Computed values

DD-RSH-CAM run on β-N4Si3, Sr on the Si site (remark: this charge state isn't settled) finished: nearest-neighbour distance d_NN of Sr (neighbour: N), charge +4 = 2.40 angstrom, distance of the Sr atom from the lattice site, charge +4 = 2.57 angstrom, nearest-neighbour distance d_NN of Sr (neighbour: N), charge +3 = 2.38 angstrom, distance of the Sr atom from the lattice site, charge +3 = 2.49 angstrom, nearest-neighbour distance d_NN of Sr (neighbour: N), charge -1 = 2.33 angstrom, distance of the Sr atom from the lattice site, charge -1 = 2.23 angstrom